r2SCAN meta-GGA predicts that Ca2Pd6ZnB in #166 has a K0 of 107 GPa.